First-principles data

1. gaseous AlCl2(OH), name: dichloro(hydroxo)aluminium: r2SCAN-D4//ωB97X-D3(BJ) (remark: not checked against measurements) vertical ionization energy 11.18 eV, adiabatic ionization energy 10.94 eV, adiabatic electron affinity 1.03 eV, anion vertical detachment energy 2.30 eV
2. amorphous Ga-Zn oxide (Ga:Zn = 1:2), O atom (bonded to 2 Ga and 1 Zn; 2.72 Å from the defect) at an O vacancy holding two H (charge +2; as one H on metal and a hydroxyl; the missing O was bonded to 1 Ga and 3 Zn; nearest metals Ga at 1.9 Å, Zn at 1.9 Å, Zn at 2.1 Å, Zn at 2.8 Å and Zn at 3.3 Å): r2SCAN (remark: not checked against measurements; a learned potential made the glass; without the cell's charged background, about 0.2 eV higher per unit of positive charge; with the core hole its sign may differ) initial-state O 1s binding-energy shift (relative to its element's mean in the defect-free film) 0.18 eV, initial-state O 1s binding-energy shift (relative to the same atom without the defect) 0.10 eV
3. the gas-phase dissociative ionization e⁻ + GaCl2(NH3) → GaCl2 + NH3⁺ + 2 e⁻: B2GP-PLYP-D3(BJ)//ωB97X-D3(BJ) (remark: not checked against measurements) thermochemical threshold energy at 0 K 10.98 eV
4. hexagonal GaN, Ru on the Ga site, net spin 1 μB at charge 0 and 2 μB at charge -1, in a metastable form at charge -1: HISS (remark: a lower electronic state was found; such values missed their lab check) vertical emission energy if radiative (electron capture at charge 0) 0.11 eV, vertical photoionization energy (electron release from charge -1) 1.53 eV, vertical emission energy if radiative (hole capture at charge -1) 2.52 eV, vertical photoionization energy (hole release from charge 0) 3.95 eV
5. rhombohedral YOF, C on the O site: HSE06 (remark: the host's gap may be too narrow) transition level above valence band (+4/+2) 2.91 eV, transition level below conduction band (+4/+2) 3.72 eV, transition level above valence band (+2/+1) 3.33 eV, transition level below conduction band (+2/+1) 3.30 eV, transition level above valence band (+1/-1) 3.68 eV, transition level below conduction band (+1/-1) 2.94 eV
6. elementary step Ti(CH<sub>2</sub>)Cl<sub>3</sub>* → TiCl<sub>3</sub>* + CH<sub>2</sub>* over the Si termination of C49-TiSi<sub>2</sub>(021) indexed with a < c < b: optB88-vdW//rev-vdW-DF2 (remark: this method puts whole depositions too far uphill; the surface itself rearranges) reaction energy (each species adsorbed separately) -0.41 eV
7. monoclinic HfO2 (space group P21/c), Ti on Hf's site next to a vacancy of O, charge 0, spin 1, on the O site with 3 Hf at a mean 2.08 Å, about C1 symmetry, nucleus: Hf with 7 O at 2.05 to 2.25 Å, 6.19 Å from the atom with the most spin: HSE06 (remark: hardly checked against measurements for such a metal; the isotropic part lacks core polarization) principal ¹⁷⁷Hf hyperfine value (smallest in size) 4.80 MHz, principal ¹⁷⁷Hf hyperfine value (middle in size) 4.95 MHz, principal ¹⁷⁷Hf hyperfine value (largest in size) 5.54 MHz
8. gas-phase reaction [InH2(SMe)]2 → 2 InH2(SMe): a collision-limit estimate on CCSD(T)//PBE0-D3(BJ) (remark: not checked against measurements) log10 of an upper bound on the high-pressure rate constant in s⁻¹ (200 °C) 1.6, log10 of an upper bound on the high-pressure rate constant in s⁻¹ (300 °C) 4.7, log10 of an upper bound on the high-pressure rate constant in s⁻¹ (400 °C) 6.8
9. *Al(CH<sub>3</sub>CH(CH<sub>2</sub>)CH<sub>3</sub>)2Cl → *Al(CH<sub>3</sub>CH(CH<sub>2</sub>)CH<sub>3</sub>)2 + *Cl on Al<sub>3</sub>Sc(111) (Al/Sc termination): RPBE//rev-vdW-DF2 (remark: this method puts whole depositions too far uphill) reaction energy (each species adsorbed separately) -0.15 eV
10. the reaction SiH2OC(CF3)(CHC(CF3)(O))* → SiHOC(CF3)(CHC(CF3)(O))* + H* on Ru(0001): harmonic transition-state theory on RPBE//rev-vdW-DF2 log10 of the backward rate constant in s⁻¹ (300 °C, per site at unit coverages) 12.7
11. R-stacked 2L-MoSe<sub>2</sub> halfway along the sliding coordinate connecting the AbA BcB and AbA CaC states, sites lettered from the bottom, anions in capitals, doped by two symmetric gates, carriers at 300 K, atoms held fixed: rev-vdW-DF2 with spin-orbit coupling (remark: not checked against measurements) electronic free energy relative to AbA BcB stacking with 3×10¹³ holes per cm² 18.53 meV per unit cell, electronic free energy relative to AbA BcB stacking with 1×10¹³ holes per cm² 17.89 meV per unit cell, electronic free energy relative to AbA BcB stacking with 0.3×10¹³ holes per cm² 17.57 meV per unit cell, electronic free energy relative to AbA BcB stacking with no carriers 17.43 meV per unit cell, electronic free energy relative to AbA BcB stacking with 0.3×10¹³ electrons per cm² 17.44 meV per unit cell, electronic free energy relative to AbA BcB stacking with 1×10¹³ electrons per cm² 17.45 meV per unit cell
12. surface reaction CHNH_ads → CNH_ads + H_ads on CoSi(100), Co/Si termination: optB88-vdW//rev-vdW-DF2 (remark: the same calculation in rev-vdW-DF2 missed its lab check) activation barrier from the adsorbed reactant 0.99 eV
13. reaction WCl6(g) + 2 SiCl4(g) + 7 H2(g) → WSi2(s) + 14 HCl(g): rev-vdW-DF2 (remark: this method missed its lab check, putting depositions too far uphill) electronic reaction energy 6.23 eV, reaction free energy with each gas at 1 bar (200 °C) 3.11 eV, reaction free energy with each gas at 1 bar (300 °C) 2.46 eV, reaction free energy with each gas at 1 bar (400 °C) 1.82 eV
14. isolated neutral C–Xe atom pair, lowest electronic state found, classical scattering by the repulsive part of the potential, by centre-of-mass energy: scalar-relativistic PBE0 (remark: not checked against measurements) momentum-transfer cross section (at 100 eV) 3.18 Å², momentum-transfer cross section (at 300 eV) 1.76 Å², momentum-transfer cross section (at 1000 eV) 0.812 Å², momentum-transfer cross section (at 3000 eV) 0.349 Å²
15. bimolecular surface step from Al(N(CH3)2)2* + RuCl4* to Al(N(CH3)2)2Cl* + RuCl3* on RuAl(100) terminated by Al atoms: optB88-vdW//rev-vdW-DF2 (remark: the same calculation in rev-vdW-DF2 missed its lab check; close to its periodic image, so may depend on the cell's size) activation barrier from the separately adsorbed reactants 0.02 eV
16. elementary step AlH(CH<sub>3</sub>)Cl* + * → AlHCl* + CH<sub>3</sub>* on Al-terminated Al<sub>3</sub>Ti(110): optB88-vdW//rev-vdW-DF2 (remark: this method puts whole depositions too far uphill) reaction energy (each species adsorbed separately) 0.45 eV